DFT results

We ran ωB97M-V/C-PCM//B3LYP-D4 on the NH3-aided breaking of the Si-H bond of SiH3-H by H2O under aqueous conditions (3 additional explicit water molecules, 1 M etchant, associative mechanism) (remark: this method missed its lab check; in ωB97M-V/SMD it lies below a neighboring minimum, so is no barrier from that side) and found that its Gibbs free energy of TS3 (H transfer) relative to the separated reactants at 25 °C is 80.4 kJ/mol.

When the Si–H bond-breaking reaction of the model silicon cluster SiH(SiH3)(OH)-H with OH⁻ in water (3 additional explicit water molecules, 1 M etchant, associative mechanism) is calculated with LC-ωPBE-D3(BJ)/SMD//B3LYP-D4 (remark: this method missed its lab check; in ωB97M-V/SMD it lies below a neighboring minimum, so is no barrier from that side), the Gibbs free energy of TS3 (H transfer) relative to the separated reactants at 25 °C is 18.1 kJ/mol.

When cleavage of Si-O in Si(CH2CH2CF3)(OH)2-OSiH3 by the HF/H3O⁺ pair in water, Si(CH2CH2CF3)(OH)2-OSiH3 being a cluster model of either a low-k film or a silane monolayer (3 extra explicit H2O, [preassociated etchant] = 1 M, associative mechanism) is calculated with PBE0-D3(BJ)/SMD//B3LYP-D4 (remark: this method missed its lab check; in ωB97M-V/SMD it lies below a neighboring minimum, so is no barrier from that side), the Gibbs free energy of TS3 (H transfer) relative to the separated reactants at 25 °C is 52.4 kJ/mol.

When aqueous-phase scission of the tungsten–oxygen bond in WO2(OH)-OWO2OH (a molecular model for WO3) by H3PO4 (no additional explicit H2O molecules, 1 mol/L etchant, path in which the incoming group first binds to the metal) is calculated with PBE0-D3(BJ)/SMD//B3LYP-D4 (remark: this method missed its lab check; in ωB97M-V/SMD it lies below a neighboring minimum, so is no barrier from that side; includes the metal's uptake of water; the metal may hold too few waters; forms with a further bridge, which can be much lower, were left out), the TS3 free energy vs. free reactants (W-O bond rupture, 25 °C) is 3.4 kJ/mol.

When H3PO4-facilitated water attack on cluster-modeled SiO2 (Si(OSiH3)(OH)F-OSiH3) with Si-O bond rupture in an aqueous medium (3 additional explicit water molecules, 1 M etchant, associative mechanism) is calculated with r2SCAN-D4/SMD//B3LYP-D4 (remark: this method missed its lab check), the Gibbs free energy of TS3 (H transfer) relative to the separated reactants at 25 °C is 41.5 kJ/mol.

When Si-C cleavage by HF(aq) in Si(OH)3-CH2SiH3 (cluster model for SiC or SiCO) (explicit solvation by 6 extra waters, 1 molar etchant, dissociative channel) is calculated with r2SCAN-D4/SMD//B3LYP-D4 (remark: this method missed its lab check; no saddle was found, so a constrained structure stands in for it), the Gibbs free energy of the third transition state (Si–F bond formation with 2 H transfers) relative to the separated reactants at 25 °C is 132.6 kJ/mol.

We ran LC-ωPBE-D3(BJ)/SMD//B3LYP-D4 on aqueous-phase scission of the tantalum–oxygen bond in TaO(OH)2-OTaO(OH)2 (a molecular model for Ta2O5) by the HF2⁻ ion (no additional explicit H2O molecules, 1 mol/L etchant, path in which the incoming group first binds to the metal) (remark: this method missed its lab check; no saddle was found, so a constrained structure stands in for it; includes the metal's uptake of water; the metal may hold too few waters; with so few waters the separated reactants lie too high, so the etchant seems too reactive; forms with a further bridge, which can be much lower, were left out) and found that its TS3 free energy vs. free reactants (Ta-O bond rupture, 25 °C) is -57.7 kJ/mol.

We ran ωB97M-V/SMD//B3LYP-D4 on H3PO4-induced W–N bond rupture in the oxidized tungsten nitride surface model WO2(OH)-NHWO2OH under aqueous conditions (plus 3 explicit H2O, etchant conc. 1 M, route beginning with attachment of the incoming group to the metal) (remark: this method missed its lab check; the vibrations don't confirm a saddle; includes the metal's uptake of water; the metal may hold too few waters; forms with a further bridge, which can be much lower, were left out) and found that its TS3 free energy vs. free reactants (W-N bond rupture, 25 °C) is -34.8 kJ/mol.